First-principles data

| crystal | space group | method | remark | alloy formation enthalpy from the I-4m2 parent compounds HfTiO4 and ZrTiO4 [meV atom⁻¹] |
|---|---|---|---|---|
| HfO8Ti2Zr | C222, no. 21 | PBE | doubtful: the cell and its end members may not have kept one structure | 0.600 |